Calculations on K2PbCd2Te4 (C2/m) with LMBJ yield a hole effective mass (harmonic mean over directions) of 0.708 m_0.
With r2SCAN+D3(BJ), we obtain for orthorhombic SnO (No. 64) (P = 4 GPa) a hole effective mass (harmonic mean over directions) of 0.737 m_0.